First-principles data

Q: What does HSE06 give for In substituting for Al (InAl) (site 4 of 4) in ordered Ga0.5Al0.5As0.875Sb0.125 (space group Cm) (substituted fraction x = 1/8)?
A: The calculated largest gap near EF is 1.282 eV and the calculated occupied-unoccupied gap is 1.282 eV.

Task: estimate the HSE06 result for ordered Si0.5Ge0.5 (space group P1).
Answer: calculated largest gap near EF 1.060 eV and calculated occupied-unoccupied gap 1.060 eV
As measured, Si0.5Ge0.5 (alloy, amorphous) has an optical gap of 1.45 eV (film, hydrogenated a-Si,Ge:H, about 50 at.% Ge, glow discharge, Tauc plot).

Task: estimate the HSE03 result for Ni substituting for Ge (NiGe) in MgLa2GeO6 (space group R-3) (substituted fraction x = 1/4) (remark: doubtful).
Answer: calculated largest gap near EF 3.059 eV

Task: estimate the HISS result for ordered Cd0.5Zn0.5S0.875Se0.125 (space group P3m1).
Answer: calculated largest gap near EF 2.773 eV and calculated occupied-unoccupied gap 2.773 eV

Q: What does HISS give for N substituting for O (N_{O}) (2-fold site) in BaVO3Cl (space group Pnma) (substituted fraction x = 1/24) (remark: doubtful: the cell isn't fully relaxed)?
A: The calculated largest gap near EF is 2.737 eV, the calculated occupied-unoccupied gap is 2.737 eV, the net spin magnetization integrated over the cell is 1 μ_B and the highest spin magnetic moment among all atomic sites is 0.640 μ_B.

Q: What does HSE06 give for a neutral Ge antisite on the Sn site (GeSn) in ordered HfSn0.5Ge0.5O4 (space group Pmmm) (48-atom simulation cell)?
A: The calculated largest gap near EF is 3.331 eV and the calculated occupied-unoccupied gap is 3.331 eV.

Q: What does r2SCAN give for Te substituting for I (TeI) (site 1 of 4) in thallium aluminum iodide TlAlI4 (space group P2_1/c) (substituted fraction x = 1/16)?
A: The calculated largest gap near EF is 2.203 eV and the calculated occupied-unoccupied gap is 1.031 eV.

Q: What does DD-RSH-CAM give for Bi substituting for Zr (BiZr) in lead zirconium titanium oxide Pb3Zr2TiO9 (space group Cm) (substituted fraction x = 1/6) (remark: doubtful)?
A: The calculated largest gap near EF is 2.042 eV.

Q: What does r2SCAN give for Ga6P4SbAs (space group C222)?
A: The calculated largest gap near EF is 1.160 eV and the calculated occupied-unoccupied gap is 1.160 eV.

Q: What does HSE06 give for Na3Sr3La3OF17 (space group P1)?
A: The calculated largest gap near EF is 4.051 eV, the calculated occupied-unoccupied gap is 3.732 eV and the highest spin magnetic moment among all atomic sites is 0.911 μ_B.

Q: What does HSE06 give for Mg2HfSnO6 (space group R3)?
A: The calculated largest gap near EF is 5.745 eV and the calculated occupied-unoccupied gap is 5.745 eV.

Task: estimate the PBEsol result for Ru substituting for Gd (RuGd) (site 1 of 2) in gadolinium oxide Gd2O3 (space group Ia-3) (substituted fraction x = 1/16).
Answer: calculated largest gap near EF 1.267 eV and calculated occupied-unoccupied gap 0.000 eV
In experiments on undoped Gd2O3 (Ia-3), the band gap is 5.6 eV.